{"formula": "monoclinic CaO4", "sg": "P2/m", "xc": "RPA@r2SCAN", "formation energy [eV atom⁻¹]": -1.05}
{"formula": "orthorhombic Pb3MgS3Se", "sg": "Pmmm", "xc": "r2SCAN+rVV10", "remark": "doubtful: it includes the strain energy of another functional's geometry", "formation energy [eV atom⁻¹]": -0.87}
{"formula": "orthorhombic CuC6F5", "sg": "Cmcm", "xc": "vdW-DF2", "theoretical min. direct gap [eV]": 2.988}
{"formula": "monoclinic NiFeZr4As2", "sg": "Pm", "xc": "DFT-LDA", "N(E) within ~0.2 eV of EF [states/eV per atom]": 0.816}
{"formula": "tetragonal PbBaO2", "sg": "P4/mmm", "xc": "HSE06 hybrid DFT", "theoretical min. direct gap [eV]": 1.238, "harmonic average of the effective mass of holes over crystal directions [m₀]": 0.205, "Voigt–Reuss–Hill shear modulus [GPa]": 40.46, "aggregate Young's modulus Y (VRH) [GPa]": 104.9, "C11 [GPa]": 133.7, "C12 [GPa]": 64.41}
{"formula": "orthorhombic PbFeGe", "sg": "Pbcm", "xc": "r2SCAN meta-GGA", "magnetization M [μB per atom]": 0.82}
{"formula": "rhombohedral Sc2MgSiSe6", "sg": "R-3", "xc": "vdW-DF-cx", "remark": "doubtful: it includes the strain energy of another functional's geometry", "formation energy [eV atom⁻¹]": -1.19}
{"formula": "monoclinic Ga5Zn2Hf4", "sg": "P2/m", "xc": "r2SCAN meta-GGA", "density ρ [g cm⁻³]": 10.42, "nearest-neighbor distance averaged over all atoms [Å]": 2.670, "lattice parameter along the a axis [Å]": 6.932, "b-axis length [Å]": 3.040, "c-axis length [Å]": 9.051, "conventional-cell β [deg]": 94.65}
{"formula": "tetragonal TaCrSr2O6", "sg": "P4/mbm", "case": "without spin polarization", "xc": "PBEsol+SOC", "remark": "doubtful: it includes the strain energy of another functional's geometry", "total energy with respect to the ferromagnetically initialized calculation [meV per Cr atom]": 600.8}
{"formula": "In2MnZnF6", "sg": "Fm-3m", "case": "-1% uniaxial strain along [110]", "xc": "HSEsol", "maximum local spin moment [μB]": 4.435}
{"formula": "monoclinic tin oxalate", "sg": "C2/c", "case": "(001) biaxial strain, ε = -0.5%", "xc": "r2SCAN+rVV10", "remark": "doubtful", "harmonic average of the effective mass of holes over crystal directions [m₀]": 1.557}
{"formula": "tetragonal Co5USi3", "sg": "P4/mmm", "xc": "DFT (PBEsol)", "electron spin polarization in an energy window around EF [%]": 30.20, "Voigt–Reuss–Hill shear modulus [GPa]": 79.90, "aggregate Young's modulus Y (VRH) [GPa]": 207.9, "C11 [GPa]": 285.9, "C12 [GPa]": 45.13, "C13 [GPa]": 176.6}
{"formula": "monoclinic Ru3Mo2W3", "sg": "Pm", "case": "under 20 GPa", "xc": "r2SCAN meta-GGA", "longest W–X distance (X = first-shell neighbor) [Å]": 3.362, "relative volume change [%]": -5.728}
{"formula": "trigonal Si5Ge6C", "sg": "P3m1", "case": "+1.5% strain along the [0001] axis, no transverse cell relaxation", "xc": "DFT (PBEsol)", "theoretical band gap [eV]": 0.00}
{"formula": "rhombohedral Al3InAsSb3", "sg": "R3m", "xc": "PBE0", "theoretical band gap [eV]": 1.60}
{"formula": "CsRbBrI", "sg": "P4/mmm", "case": "-2% uniaxial strain along [100]", "xc": "DFT (PBEsol)", "frequency of the lowest Γ-point optical mode (negative values denote imaginary frequencies) [cm-1]": 23.04, "average electronic part of the relative permittivity": 2.748, "isotropically averaged refractive index n(λ → ∞)": 1.658}
{"formula": "tetragonal MgNi5As", "sg": "P4/mmm", "xc": "LAK", "N(E) within ~0.2 eV of EF [states/eV per atom]": 0.845}
{"formula": "CuAu-ordered copper indium disulfide", "case": "-1% axial strain in the [110] direction", "xc": "r2SCAN0", "theoretical band gap [eV]": 2.13, "observed": "unstrained CuInS2 (chalcopyrite, I-42d): band gap 1.5 eV (298 K)"}
{"formula": "trigonal SnIn2MgO6", "sg": "P-3m1", "xc": "MS2", "effective mass of electrons [m₀]": 0.15}
{"formula": "rhombohedral CAtN", "sg": "R3m", "case": "lattice parameters set to CIN values", "xc": "DFT-LDA", "remark": "doubtful", "effective mass of electrons [m₀]": 0.78}
{"formula": "ErPdAs", "sg": "F-43m", "xc": "HSE06 hybrid DFT", "maximum local spin moment [μB]": 2.984}
{"formula": "double perovskite strontium aluminum tantalate", "sg": "Fm-3m", "xc": "r2SCAN meta-GGA", "lattice parameter along the a axis [Å]": 7.794, "density ρ [g cm⁻³]": 6.721, "nearest-neighbor distance averaged over all atoms [Å]": 2.089, "shortest bond length from Sr to its first coordination sphere [Å]": 2.756, "longest Sr–X distance (X = first-shell neighbor) [Å]": 2.756, "observed": "a = 7.791 Å (double perovskite)"}
{"formula": "tetragonal Ga2Ni3IrMn2", "sg": "P-4m2", "xc": "PET-OMat-S (machine-learned potential)", "mean atomic volume [A^3/atom]": 12.6}
{"formula": "monoclinic stannic sulfide", "sg": "P21/c", "xc": "HSE06+D3", "density ρ [g cm⁻³]": 3.447, "nearest-neighbor distance averaged over all atoms [Å]": 2.399, "lattice parameter along the a axis [Å]": 6.359, "b-axis length [Å]": 8.812, "c-axis length [Å]": 6.399, "conventional-cell β [deg]": 100.8, "observed": "SnS2 (P-3m1): density 4.5 g/cm³ (288 to 298 K)"}
{"formula": "trigonal Ti3SSe3Te2", "sg": "P3m1", "xc": "N12-SX", "theoretical band gap [eV]": 0.00}
{"formula": "rhombohedral Ca4As2ClI", "sg": "R-3m", "case": "R-3m atomic arrangement with 20% mixed pairs", "xc": "MACE-MPA-0 (machine-learned potential)", "C11 [GPa]": 54.73, "C12 [GPa]": 37.11, "C13 [GPa]": 13.46, "C33 [GPa]": 36.03, "C44 [GPa]": 10.79, "highest phonon frequency at q = 0 for the cell used in the calculation [cm-1]": 264.6}
{"formula": "orthorhombic ZnNa2Br4", "sg": "Cmmm", "xc": "HSE06 hybrid DFT", "theoretical band gap [eV]": 4.49}
{"formula": "GeTe", "sg": "Pmma", "xc": "r2SCAN+rVV10", "N(E) within ~0.2 eV of EF [states/eV per atom]": 0.213, "Fermi velocity averaged over the Fermi surface [10⁵ m/s]": 4.542}
{"formula": "tetragonal PbCo2Mg", "sg": "P4/mmm", "xc": "MACE-MPA-0 (machine-learned potential)", "mean atomic volume [A^3/atom]": 15.4}
{"formula": "tetragonal Zn3Ir4Si", "sg": "I4/mmm", "xc": "r2SCAN meta-GGA", "formation energy [eV atom⁻¹]": -0.40}
{"formula": "rhombohedral CrKF6", "sg": "R-3", "case": "parallel spin alignment", "xc": "SOGGA", "magnetization M [μB per atom]": 0.12}
{"formula": "monoclinic Sn2InAu6", "sg": "C2/m", "xc": "BEEF-vdW", "remark": "doubtful: it includes the strain energy of another functional's geometry", "formation energy [eV atom⁻¹]": -0.03}